Simulation summary

vanadium nickel ruthenium silicide (VNi2Ru2Si3) (No. 115)
functional: DFT-r2SCAN
remark: doubtful: it includes the strain energy of another functional's geometry
formation energy referenced to the P4/mmm phases of VRu4Si3 and VNi4Si3: 70.87 meV/atom